crystal	space group	theory	ρλ product along the least favorable axis [×10⁻¹⁶ Ω m²]
orthorhombic Ce₃Ni₂Si₈	Cmmm, no. 65	r2SCAN	45.4